Compound & Space group & Case & Method & Remark & Electron effective mass [m_e] \\
\hline
ordered Ga0.25Al0.75N & Cm & (001)-plane biaxial strain: -1.5%, cell clamped out of plane & PBEsol & - & 0.28 \\
HfGe2SiO8 & P3m1 & - & AM05 & - & 0.50 \\
SnGe3Si2N8 & Pm & - & LDA & - & 0.32 \\
Nb2SnNiO8 & C2/m & (001)-plane biaxial strain: +1%, cell clamped out of plane & PBE & doubtful & 5.83 \\
Ge8SSe7 & Cm & +2.4% biaxial strain in the (001) plane & optB88-vdW & - & 0.28 \\
ordered W0.75Mo0.25O3 & P4 & - & r²SCAN+rVV10 & doubtful & 0.28 \\
AlYLa2O6 & P3m1 & - & PBEsol & - & 0.60 \\
KLaTiO4 & P4/nmm & +1.6% biaxial strain in the (001) plane, other dimensions held & LDA & - & 0.79 \\
LuLi2Cl5 & I4/m & -1.5% [110] uniaxial strain & LDA & doubtful & 1.06 \\
TaNbO5 & P21/m & at 4 GPa & PBEsol & - & 0.54 \\
GaBaLiP2 & I-4m2 & +2% strain along [001], no Poisson relaxation & PBEsol & - & 0.30 \\
defect chalcopyrite Ga2HgSe4 & - & (001) biaxial strain, ε = +1% & r2SCAN & - & 0.14 \\
K3GaSe3 & P21/c & -1.5% biaxial strain in the (010) plane & PBE & - & 0.29 \\
PtLiO6Cl & P312 & - & RPBE & - & 1.60 \\
Ga6P5As & P-4m2 & -0.5% [100] uniaxial strain & revPBE & doubtful & 0.39 \\
ZnNa3Cl5 & I4/mcm & - & LDA & - & 0.37 \\
Na2CoSnO4 & C2/m & +1% biaxial strain in the (001) plane & PBE & - & 0.76 \\
GaInO3 & C2/m & - & PBEsol & - & 0.18 \\
ordered Sc0.5In0.5N & C2/m & - & RPBE & - & 0.46 \\
InCsO2 & P6_3/mmc & - & r²SCAN+D4 & - & 0.31 \\
AlIn2Cu3O6 & C2/m & +3% [001] uniaxial strain & PBEsol+D3 & - & 0.48 \\
NaPO3 & R-3c & - & PBE & - & 1.21 \\
ordered Ba0.5Sr0.5O2 & I422 & - & r2SCAN & - & 0.61 \\
Al2Se3 & R3 & +2.25% biaxial strain in the (0001) plane, other dimensions held & GLLB-SC & - & 0.21 \\